First-principles data

compound  space group  method  calculated E_gap [eV]
ThHf2O6  Pnma  HSE  6.5
MgIn2SnN4  Pmn21  DD-r2SCANH with spin-orbit coupling  1.8